| Compound | Case | Theory | Remark | Result |
|---|---|---|---|---|
| GeO2 on Ge(001) | Ge atom (bonded to 1 H at 1.66 Å and 4 Ge at 2.43 to 2.78 Å; bonded to the added H; 6.8 Å into the Ge from the interface) at interstitial H (charge -1; 7.8 Å into the Ge from the interface) in a stack | HSE06 ΔSCF | atoms' shifts narrowly missed their lab check; one small model of the interface | core-level Ge 2p binding-energy shift (relative to the same atom without the defect) -0.50 eV |
| Ge | Al-Li pair (Al_{Ge}–Li_{i}), at the measured lattice, charge 0, atom: Ge with 3 Ge at 2.44 to 2.48 Å, 1 Al at 2.48 Å and 1 Li at 2.80 Å, 2.5 Å from the defect | r²SCAN ΔSCF | such values missed their lab check; one k-point can split like atoms by about 0.3 eV | core-level Ge 2p binding-energy shift (relative to the perfect crystal) -0.28 eV; initial-state part of the Ge 2p shift (relative to the perfect crystal) -0.27 eV; final-state (screening) part of the Ge 2p shift (relative to the perfect crystal) -0.01 eV |
| AlN (aluminum nitride) | Ge-Sc pair (Ge_{Al}–Sc_{Al}), charge -1, atom: Ge with 3 N at 1.99 Å, part of the defect | HSE06 ΔSCF on r²SCAN geometries | such values missed their lab check | core-level Ge 2p binding-energy shift (relative to Ge on Al's site at charge +1) -2.32 eV |
| fully strained Si0.5Ge0.5 on Si(001) | Ge atom (bonded to 4 Si at 2.38 to 2.40 Å; 3.9 Å from the defect's centre; 0.7 Å into the Si0.5Ge0.5 from the interface) at a Si vacancy (charge 0; 2.0 Å into the Si from the interface) in a stack | HSE06 ΔSCF | atoms' shifts narrowly missed their lab check; one small model of the interface | core-level Ge 2p binding-energy shift (relative to the same atom without the defect) -0.10 eV |